Calculated properties

[DFT (r2SCAN)] clean Al(111) surface after addition of 21.8 F/nm², recoil ejection of AlF from the surface, kick along the outward normal to the group AlF as a whole with ligands that it shared with its neighbours, which has 3 Al-Al, 5 Al-F and 1 F-Al bonds to the surface and whose Al lies 1.01 Å below the highest atom, 0.83 nm² cell at 0 K: mean length of its Al-Al bonds to the surface before the kick = 2.80 angstrom, average Al-F bond length to the surface before the kick = 1.81 angstrom, pre-kick F-Al surface-attachment bond length = 1.83 angstrom, Al-F bond distance internal to the group, pre-kick = 1.81 angstrom, summed Bader atomic charges of the moiety before the momentum kick = 1.70 e, Bader charge on the kicked Al atom before the kick = 2.55 e